First-principles data

## Y₂Cu₂O₅ (Pnma)
r2SCAN+U results
shear modulus: 53 GPa
Young's modulus: 137 GPa

## MnHf4S8 (F-43m), wavelength: 555, thickness: 200
r2SCAN+rVV10, for the best-conducting or the mean polarisation results
remark: above a zero of ε1 at 1.30 eV that is too damped to count
energy of the lowest plasmon for the best-conducting or the mean polarisation: 19.98 eV

## HgP₂ (Pna2₁), temperature: 300
r2SCAN results
lattice thermal conductivity in its best direction at 300 K by the Boltzmann equation in r2SCAN: 2.52 W/(m K)
mean lattice thermal conductivity with one isotope of each element at 300 K by the Boltzmann equation in r2SCAN: 1.95 W/(m K)
share of the heat-carrying phonons' scattering that is by four-phonon collisions at 300 K by the Boltzmann equation in r2SCAN: 17.0 %
free path beyond which half of the heat is carried at 300 K by the Boltzmann equation in r2SCAN: 97.9 nm
lattice thermal conductivity along a at 300 K by the Boltzmann equation in r2SCAN: 1.99 W/(m K)
lattice thermal conductivity along b at 300 K by the Boltzmann equation in r2SCAN: 1.31 W/(m K)

## Co₂(TeO₃)F₂ (Pnma)
Boltzmann equation in the hybrid HSE06 results
remark: without scattering by spins
ratio of the best direction's lattice thermal conductivity to the worst's at 300 K by the Boltzmann equation in HSE06: 1.80
lattice thermal conductivity in its worst direction at 300 K by the Boltzmann equation in HSE06: 2.57 W/(m K)
mean lattice thermal conductivity in HSE06 at 300 K: 3.3 W/(m K)